SrPt2Au3 (P6/mmm, No. 191) by r²SCAN -> ρλ product along [001] 14.16 10⁻¹⁶ Ω m²
wurtzite CdSe (P63mc), -0.75% uniaxial strain along [11-20] by r²SCAN (remark: without LO-TO splitting) -> highest phonon wavenumber at q = 0 (without LO–TO splitting) 184 cm-1
Zr4CuSnC2 (P-6m2, No. 187) by MACE-MPA-0 (machine-learned potential) -> lowest zone-center optical phonon frequency (negative if imaginary) 52.63 cm-1
Hf2PbGeO8 (Cmmm, No. 65) by HSE06 -> theoretical bandgap energy 2.51 eV